Simulation summary

Compound, Symmetry, Theory, Remark, Highest-frequency Γ mode without LO–TO splitting [cm⁻¹]
orthorhombic LaPd4Zn, No. 65, DFT-PBEsol, without LO-TO splitting, 261
rhombohedral TiTaCuC, No. 160, DFT-PBEsol, without LO-TO splitting, 685